compound  space group  case  theory  lowest optical phonon at the zone centre (negative if imaginary) [cm⁻¹]
ordered Ba0.5Sr0.5ZrO3  No. 38  -  DFT-PBEsol  -29.47
baddeleyite-type TiO2  No. 14  -  DFT-PBEsol  137.4
ordered GaTe0.5Se0.5  -  two-dimensional structure, +3% biaxial strain in its plane  MACE-MPA-0 (machine-learned potential)  47.21
V3PdCu3In  No. 99  -  PET-MAD-S 1.6 (machine-learned potential)  106.0
ordered Ta0.5Nb0.5Te4  No. 89  -  DFT-PBEsol  50.20
B3InP4  P-4m2  -  DFT-PBEsol  67.72
Fe8CuNi3  No. 164  -  SevenNet-0 (machine-learned potential)  21.74
FeAg  P4/mmm  on the lattice of FePt  DFT-PBE  178.1
Zn2NCl  P3m1  -  DFT (LDA)  74.05
ordered Hf0.5Zr0.5GeO4  No. 35  -  MACE-MPA-0+D3(BJ) (machine-learned potential)  94.27
TeMoO6  P4mm  on the lattice of WMoO6  PET-OMAD-S (machine-learned potential)  -176.7
MoS2  -  two-dimensional structure, -1.2% biaxial strain in its plane  RPBE  273.3
Mn6FeNi  Pm-3  -  SevenNet-l3i5 (machine-learned potential)  136.3
AlCl3  -  two-dimensional structure, +1% biaxial strain in its plane  DFT-r2SCAN  114.0
TiSi4C5  R3m  -  MACE-MPA-0 (machine-learned potential)  110.9
AgInS2  R-3m  -  MACE-MPA-0 (machine-learned potential)  52.84
CaAuNiP2  I-4m2  -  MACE-MPA-0 (machine-learned potential)  12.64
half-Heusler YPtBi  -  -  DFT-PBE  107.9
ordered GaP0.5Sb0.5  No. 166  -  DFT-PBEsol  73.09
LaIn3  Pm-3m  on the lattice of LuIn3  PET-OMat-S (machine-learned potential)  91.27
NbSe2  -  two-dimensional structure  revPBE  121.5
Ti3CN2  No. 164  -  GFN1-xTB (tight binding)  122.2
ordered Hg0.5Zn0.5Se  No. 156  -  DFT (LDA)  28.42
Be2Ge  No. 225  +2.25% biaxial strain in the (110) plane, other dimensions held  DFT-PBEsol  329.0
ordered Ta0.5Nb0.5Al2  No. 3  -  PET-MAD-S 1.6 (machine-learned potential)  49.74
molybdomenite (PbSeO3)  -  -  rVV10  50.07
ordered Hg0.5Zn0.5S  No. 186  -  DFT-r2SCAN  23.43
TiGeO4  No. 216  on the lattice of SiGeO4  MACE-MPA-0 (machine-learned potential)  -290.2
zinc-blende GaBi  -  -2% biaxial strain in the (110) plane  RPBE  168.3
CaF2-type PtGa2  -  +1.6% biaxial strain in the (001) plane  DFT-r2SCAN  156.7
ordered In0.75Ga0.25Se  No. 65  -  MACE-MPA-0 (machine-learned potential)  44.66
AlN  -  -  DFT-r2SCAN  249.6